DFT results

PW91 run on ordered Cd0.5Zn0.5Te (P-4m2), Bi_Te center, 25% Bi substitution (remark: doubtful) finished: net spin moment of the cell = 0.118 μB, largest spin moment on one atom = 0.055 μB
HSE06 run on InN, Pb_In center, 25% Pb substitution (remark: doubtful) finished: net spin moment of the cell = 0.120 μB, largest spin moment on one atom = 0.042 μB
PBE+D3 run on MgO4S (Cmcm), Cu_Mg center, 16.7% Cu substitution finished: net spin moment of the cell = 1 μB, largest spin moment on one atom = 0.794 μB
rev-vdW-DF2 run on ordered AlTe0.5Se0.5 (P6_3mc), As_Se center, 1-in-8 replacement (remark: doubtful: the moment doesn't fit the electron count, so bands are partly filled on this k-mesh) finished: net spin moment of the cell = 0.556 μB, largest spin moment on one atom = 0.060 μB
PW91 run on CGe3Si4 (Pm), neutral V_C center (site 2 of 2), cell size N_atoms = 32 (remark: doubtful) finished: net spin moment of the cell = 0.145 μB, largest spin moment on one atom = 0.071 μB
HSE06@PBE run on ordered In0.5Ga0.5N (P-4m2), neutral V_In center, cell size N_atoms = 32 finished: net spin moment of the cell = 3 μB, largest spin moment on one atom = 0.227 μB
PBE run on ordered Mg0.5Cd0.5S (R3m), Bi_S center (next to 3 Cd and 1 Mg), 1-in-14 replacement finished: net spin moment of the cell = 0.998 μB, largest spin moment on one atom = 0.270 μB
r2SCAN run on AgCuAl2O4 (P-6m2), neutral Ag vacancy, 32-atom cell (remark: doubtful) finished: net spin moment of the cell = 0.077 μB, largest spin moment on one atom = 0.084 μB
PBEsol run on Al4O7Sr (C2/c), neutral V_Al center (site 2 of 2), cell size N_atoms = 24 finished: net spin moment of the cell = 3 μB, largest spin moment on one atom = 0.611 μB
PBE+D3(BJ) run on HfS4Sn (P3m1), P_S center (site 3 of 4), 25% P substitution (remark: doubtful) finished: net spin moment of the cell = 0.091 μB, largest spin moment on one atom = 0.037 μB
PBE run on CdMg2S6Zn3 (P3m1), Cu_Mg center (site 2 of 2), 1-in-6 replacement (remark: doubtful: the moment doesn't fit the electron count, so bands are partly filled on this k-mesh) finished: net spin moment of the cell = 0.554 μB, largest spin moment on one atom = 0.224 μB
PBE run on AlCo4CuSe8 (F-43m), As_Se center (next to 3 Co and 1 Cu), 12.5% As substitution (remark: doubtful) finished: net spin moment of the cell = 0.320 μB, largest spin moment on one atom = 0.059 μB
r2SCAN run on perovskite KZnF3 (Pm-3m), neutral F interstitial, 35-atom cell finished: net spin moment of the cell = 1 μB, largest spin moment on one atom = 0.079 μB
LDA run on GaO3Sc (R3c), Sn_Sc center, 25% Sn substitution (remark: doubtful) finished: net spin moment of the cell = 0.439 μB, largest spin moment on one atom = 0.148 μB
r2SCAN+rVV10 run on AlBN2 (Cm), Hg_Al center (site 2 of 3), 1-in-9 replacement (remark: doubtful) finished: net spin moment of the cell = 1 μB
LDA run on ordered AlSe0.5S0.5 (R3m), Fe_Al center (site 2 of 4), 6.25% Fe substitution (remark: doubtful: the moment doesn't fit the electron count, so bands are partly filled on this k-mesh) finished: net spin moment of the cell = 3.236 μB, largest spin moment on one atom = 2.913 μB